{"formula": "Ca2ZnBiSb", "sg": "Pmmn", "case": "121Sb Mössbauer spectrum", "xc": "r²SCAN+rVV10", "Sb isomer shift relative to InSb [mm/s]": 1.33, "quadrupole coupling eQV_zz at the Sb site [mm/s]": -7.97, "V_zz(Sb) [×10²¹ V/m²]": 18.2, "EFG asymmetry parameter η at the Sb site": 0.37}